r²SCAN gives InTi$_{4}$Ge$_{7}$ in I$\bar{4}$m2, tetragonal an absorption of a small sphere in water (400 to 700 nm) of 9.4 μm²/μm³ and an absorption of a small sphere in water (700 to 1350 nm) of 3.4 μm²/μm³.
r2SCAN+rVV10 gives Cd$_{4}$CsSb$_{3}$ in P4/mmm, tetragonal an absorption of a small sphere in water (400 to 700 nm) of 8.2 μm²/μm³ and an absorption of a small sphere in water (700 to 1350 nm) of 0.84 μm²/μm³.
r2SCAN+rVV10 gives SrMgSb2 in P4/nmm an absorption of a small sphere in water (400 to 700 nm) of 8.8 μm²/μm³ and an absorption of a small sphere in water (700 to 1350 nm) of 15 μm²/μm³.
r²SCAN predicts that NiLaBN in P4/nmm, tetragonal has an absorption of a small sphere in water (400 to 700 nm) of 18 μm²/μm³ and an absorption of a small sphere in water (700 to 1350 nm) of 15 μm²/μm³.